First-principles data

Within r2SCAN+U+rVV10, Br6Fr2V (space group No. 139) is found to have a magnitude of m_s(V) with SOC of 1.09 Bohr magnetons and a total m_s (with SOC) of 1.01 μB per formula unit. Within DFT (r2SCAN), Hf2Mn3Si (space group No. 12) is found to have a magnitude of m_s(Hf) with SOC of 0.25 Bohr magnetons and a total m_s (with SOC) of 1.65 μB per formula unit.